Calculated properties

[r2SCAN] Rh7Ir2 [P-31m]: electrons per atom (filled shells, Rh 4d) = 8.1, band centre from the Fermi level (filled shells, Rh 4d) = -3.20 eV, electrons per atom (filled shells, Ir 5d) = 7.8, band centre from the Fermi level (filled shells, Ir 5d) = -3.83 eV